DFT results

Q: What does MACE-MPA-0 (machine-learned potential) give for titanium niobium nitride (Ti₂Nb₃N₅) in R3̄m?
A: The minimum optical phonon frequency ω_min at the Γ point (imaginary modes negative) is 80.02 cm^-1.